DFT results

According to DFT-r2SCAN, an O atom (bonded to 2 In and 1 Zn at 1.94 to 2.14 Å) in amorphous In-Zn mixed oxide with a molar In-to-Zn ratio of 1:3 (defect-free, quenched sample 5) (remark: such values missed their lab check; a learned potential made the glass; the sign means little, as η is near 1) has a ¹⁷O quadrupole coupling constant (C_Q) of 3.80 MHz and an electric field gradient asymmetry parameter of 0.91.
At the r2SCAN+rVV10 level, polar orthorhombic (Pca21) Hf0.5Zr0.5O2 with Sr on 3.12% of the cation sites and compensating vacancies on 1.56% of the O sites ((111) film at -2% biaxial strain, one quasi-random Zr16Hf15SrO63 cell, uniform polarization reversal with the polar and spacer layers swapping roles) (remark: this method missed its lab check; real films switch at far lower fields) shows an intrinsic coercive field from max. dE/dP along the path, forward switching of 9.3 MV/cm and an intrinsic Ec from the steepest slope of the path (backward) of 5.4 MV/cm.
According to r2SCAN on HSE06 geometries, a Si-on-Hf antisite paired with an interstitial H atom in hafnon (HfSiO₄) (charge +2, spin 1/2, about C1 symmetry, nucleus: O with 1 Si at 1.61 Å and 2 Hf at 2.11 to 2.26 Å, 2.61 Å from the atom with the most spin) has an oxygen-17 quadrupole coupling constant (QCC) of -1.87 MHz and a spin density integrated over the atom's Voronoi cell of 0.059 electrons.
According to DFT-r2SCAN, an O atom (bonded to 2 In and 2 Zn; 3.02 Å from the defect) at an O vacancy holding one H (charge +1; as H on metal; the missing O was bonded to 4 Zn; nearest metals Zn at 1.9 Å, Zn at 2.0 Å, Zn at 2.1 Å, Zn at 2.1 Å and Zn at 3.5 Å) in amorphous In-Zn oxide (In:Zn = 1:5) (remark: not checked against measurements; a learned potential made the glass; without the cell's charged background, about 0.2 eV higher per unit of positive charge; with the core hole its sign may differ) has an O 1s binding energy shift in the initial-state approximation, relative to the O mean in the pristine film of 0.31 eV and an O 1s BE shift (initial state only, same atom, defective minus pristine) of 0.17 eV.